First-principles data

NaAgGa2Te4 in I-4, (001)-plane biaxial strain: -2.25% by r²SCAN (remark: without LO-TO splitting) -> highest-frequency Γ mode without LO–TO splitting 206 cm⁻¹
Zr2CuGe in P4/mmm by N12 (remark: without LO-TO splitting) -> highest-frequency Γ mode without LO–TO splitting 259 cm⁻¹
LaPtAs in I41md by HSE (remark: without LO-TO splitting) -> highest-frequency Γ mode without LO–TO splitting 235 cm⁻¹
MgAu2F8 in C2/m, (001)-plane biaxial strain: -1.5% by HSE06+D3(BJ) (remark: without LO-TO splitting) -> highest-frequency Γ mode without LO–TO splitting 649 cm⁻¹